DFT results

formula; symmetry; system; functional; remark; result
Tl3VSe3S; R3m; -; DFT (LDA); doubtful: it includes the strain energy of another functional's geometry; E_mix (ref. Tl3VSe4 and Tl3VS4, both I-43m) -1.378 meV/atom
Al3NPSb; Cm; neutral P interstitial (P_i), 36-atom cell, from the pure elements; DFT (PBEsol); -; defect formation enthalpy ΔHf 1.58 eV
Ca2HfGeO6; Fm-3m; -; DFT (PBEsol); -; electron band mass 0.37 m0
HfGeO4(1 0 0) surface; Cmmm; 6.5 Å film; vdW-DF2; -; valence band maximum below the vacuum level 8.22 eV